Calculated properties

| Formula | Space group | Method | States at the Fermi level [per eV per atom] |
|---|---|---|---|
| NiPt | Pmmm | r²SCAN | 1.09 |
| CaAu2In5 | Immm | r²SCAN | 0.30 |
| CsOsIrP2 | I-4m2 | r²SCAN | 0.22 |
| Nb3Ir | Pm-3n | r²SCAN | 0.54 |